Formula & Case & Method & Remark & Result \\
\hline
amorphous Al2O3 with 7.2 OH/nm² & reaction MoCl5 → MoCl4* + Cl* at a full inhibitor layer of (dimethylamino)dimethyl(3,3,3-trifluoropropyl)silane (bound by SiMe2(C2H4CF3)(NMe2) + H* → SiC5H10F3* + C2H7N; 1.8 per nm²), cell footprint 1.11 nm², gas pressure set to 10 Pa & transition-state theory on HSE06-D3(BJ)//r2SCAN+rVV10 & not checked against measurements; an unconfirmed saddle; one patch of a glass that a learned potential made; other bonds change too; the slab has a lower form; with estimated vibrations & activation energy of the reaction from the adsorbed state, from the local Arrhenius slope at 400 °C 0.97 eV; log10 of the surface reaction rate constant relative to the adsorbed state, k in s⁻¹, T = 400 °C 5.9; log10(forward TOF / s⁻¹) at 400 °C, without the back reaction -3.0 \\
bare Ru(0001) slab & reaction Ru(tmm)(CO)3 → C7H5O3Ru* + H* (by C-H scission; Ru(tmm)(CO)3 = tricarbonyl(trimethylenemethane)ruthenium) at a full inhibitor layer of 1,3-diisopropylimidazol-2-ylidene (bound by IiPr → C9H15N2* + ½ H2; 1.9 per nm²), cell footprint 1.57 nm², gas pressure set to 10 Pa & transition-state theory on optB88-vdW//r2SCAN+rVV10 & not checked against measurements; the inhibitors move aside, over an unknown barrier; with estimated vibrations & activation energy of the reaction from the adsorbed state, from the local Arrhenius slope at 250 °C 1.25 eV; log10 of the surface reaction rate constant relative to the adsorbed state, k in s⁻¹, T = 250 °C 0.4; log k_b (base 10, backward reaction, s⁻¹) at 250 °C 6.6; log10 of the probability of reaction per gas-surface collision at 250 °C -12.6 \\
bare Rh(111) slab & reaction MoO2Cl2 → MoO2Cl* + Cl* at a full inhibitor layer of aniline (bound by aniline → C6H6N* + ½ H2; 3.0 per nm²), less one molecule per cell,, cell footprint 0.99 nm², gas pressure set to 10 Pa & transition-state theory on r2SCAN+rVV10 & not checked against measurements; r2SCAN+rVV10's magnetism here may be an artefact; with estimated vibrations & activation energy of the reaction from the adsorbed state, from the local Arrhenius slope at 400 °C 1.01 eV; log10 A (s⁻¹), reaction from the adsorbed state, 400 °C 13.2; log10 of the surface reaction rate constant relative to the adsorbed state, k in s⁻¹, T = 400 °C 5.6; log k_b (base 10, backward reaction, s⁻¹) at 400 °C 12.4; log10(forward TOF / s⁻¹) at 400 °C, without the back reaction 4.1 \\
monoclinic HfO2(-111) hydroxylated to 2.3 OH/nm² at terminal sites and 2.3 OH/nm² at bridging sites & reaction Ru(tmm)(CO)3 → RuC7H6O3* (in which the surface's O-H bond parts; Ru(tmm)(CO)3 = tricarbonyl(trimethylenemethane)ruthenium), cell footprint 1.31 nm², gas pressure set to 10 Pa & transition-state theory on r2SCAN+rVV10 & this method missed its lab check on sticking probabilities & activation energy of the reaction from the adsorbed state, from the local Arrhenius slope at 250 °C 0.62 eV; log10 A (s⁻¹), reaction from the adsorbed state, 250 °C 11.7; log10 of the surface reaction rate constant relative to the adsorbed state, k in s⁻¹, T = 250 °C 5.6; log k_b (base 10, backward reaction, s⁻¹) at 250 °C 6.0; log10(forward TOF / s⁻¹) at 250 °C, without the back reaction 0.2 \\
Cu2O(100) with 5.6 bridging OH per nm² (a model of copper's native oxide) & reaction Ru(EtCp)2 → C14H17Ru* + H* (by C-H scission, and then H2O leaves to the gas; Ru(EtCp)2 = bis(ethylcyclopentadienyl)ruthenium) at a full inhibitor layer of 3-hexyne (bound by hexyne + H* → C6H11*; 2.8 per nm²), less one molecule per cell,, 1.43 nm² cell, gas at 10 Pa & transition-state theory on optB88-vdW//r2SCAN+rVV10 & not checked against measurements; with estimated vibrations & activation energy of the reaction from the adsorbed state, from the local Arrhenius slope at 250 °C 1.46 eV; log10 of the surface reaction rate constant relative to the adsorbed state, k in s⁻¹, T = 250 °C -0.6; log k_b (base 10, backward reaction, s⁻¹) at 250 °C 12.6; log10 of the probability of reaction per gas-surface collision at 250 °C -7.3 \\
amorphous MoO3 with 4.1 × 10¹⁴ OH/cm² (model of Mo native oxide) & reaction C6H11* + H2 → C6H12 + H* at a full inhibitor layer of 3-hexyne (bound by hexyne + H* → C6H11*; 2.7 per nm²), cell footprint 1.46 nm², gas pressure set to 10 Pa & transition-state theory on optB88-vdW//r2SCAN+rVV10 & r2SCAN+rVV10 missed its lab check on layers' densities and losses; one patch of a glass that a learned potential made & activation energy of the reaction from the adsorbed state, from the local Arrhenius slope at 250 °C 1.70 eV; log10 of the surface reaction rate constant relative to the adsorbed state, k in s⁻¹, T = 250 °C -4.1; log10 of the probability of reaction per gas-surface collision at 250 °C -17.4 \\
hydroxylated monoclinic ZrO2(-111), with 4.5 bridging OH per nm², carrying the product of Ru(dmbd)(CO)3 → Ru(dmbd)(CO)2* + CO & reaction Ru(dmbd)(CO)2* + H2 → Ru(dmbd)(CO)2(H2) (which leaves the surface), 1.33 nm² cell, gas at 10 Pa & transition-state theory on rev-vdW-DF2//r2SCAN+rVV10 & not checked against measurements & activation energy of the reaction from the adsorbed state, from the local Arrhenius slope at 250 °C 0.69 eV; log10 of the surface reaction rate constant relative to the adsorbed state, k in s⁻¹, T = 250 °C 7.1; log k_b (base 10, backward reaction, s⁻¹) at 250 °C 9.4; log10 of the probability of reaction per gas-surface collision at 250 °C -6.2 \\
bare Cu(111) slab & reaction Ru(EtCp)(NC4H4) → C11H12NRu* + H* (by C-H scission; Ru(EtCp)(NC4H4) = (ethylcyclopentadienyl)(pyrrolyl)ruthenium) at a full inhibitor layer of butanethiol (bound by BuSH → C4H9S* + ½ H2; 6.1 per nm²), cell footprint 1.48 nm², gas pressure set to 10 Pa & transition-state theory on rev-vdW-DF2//r2SCAN+rVV10 & not checked against measurements; a surface atom is drawn up, over an unknown barrier; from a constrained structure, not a true saddle; with estimated vibrations & activation energy of the reaction from the adsorbed state, from the local Arrhenius slope at 250 °C 4.50 eV; log10 of the surface reaction rate constant relative to the adsorbed state, k in s⁻¹, T = 250 °C -29.7; log10 of the probability of reaction per gas-surface collision at 250 °C -45.1 \\